DFT results

stishovite (SiO₂) [P4₂/mnm], (110) face, 14.8 Å thin film by PBEsol → surface energy per unit area 1.40 J/m² [measured: SiO2 (amorphous, fused silica): mean surface energy = 0.3 J/m² (approximate, solid-vapour)]
C40 CrSi₂ [P6₂22], (0001) face, 10.6 Å thin film by r2SCAN (remark: doubtful: it includes the strain energy of another functional's geometry) → surface energy per unit area 2.02 J/m²
MoSi2-type CuZr₂, (110) face, 9.0 Å thin film by PBEsol → surface energy per unit area 1.93 J/m²
SnGeO₄ [I4̄m2], (100) face, 7.8 Å thin film by PBEsol → surface energy per unit area 0.84 J/m²
Cd₂ZnS₂Se [I4̄m2], (100) face, 4.1 Å thin film by TPSS (remark: doubtful: it includes the strain energy of another functional's geometry) → surface energy per unit area 0.25 J/m²
cubic GaSb, (110) face, 12.8 Å thin film by PET-OMat-S+D3(BJ) (machine-learned potential) → surface energy per unit area 0.67 J/m²
MgZnTe₂ [R3m], (112̄0) face, 4.4 Å thin film by PET-OMat-S (machine-learned potential) → surface energy per unit area 0.21 J/m²
CoAl [Pmmn], (100) surface, 9.4 Å film by MACE-MPA-0 (machine-learned potential) → surface energy per unit area 1.84 J/m²
NbAs [I41md], (110) surface, 7.3 Å film by MACE-MPA-0 (machine-learned potential) → surface energy per unit area 1.70 J/m²
HfTiSi₄ [C2/m], (001) face, 19.2 Å thin film by r2SCAN (remark: doubtful: it includes the strain energy of another functional's geometry) → surface energy per unit area 1.51 J/m²
HfWO₄ [Cmmm], (010) face, 3.5 Å thin film by PBEsol → surface energy per unit area 1.23 J/m²
Cr2C [P-3m1], (10-10) surface, 4.9 Å film by PBEsol (remark: doubtful) → surface energy per unit area 3.21 J/m²
La₂Al₂I [P6₃/mmc], (112̄0) face, 4.4 Å thin film by PBEsol → surface energy per unit area 0.96 J/m²
LiCoOSe [R3m], (112̄0) face, 6.3 Å thin film by PBEsol → surface energy per unit area 0.79 J/m²
TiTaNbC₃ [Imm2], (010) face, 8.9 Å thin film by rev-vdW-DF2 (remark: doubtful: it includes the strain energy of another functional's geometry) → surface energy per unit area 1.84 J/m²
PtPdNi₂ [Pmmm], (110) face, 8.7 Å thin film by PBE → surface energy per unit area 1.60 J/m²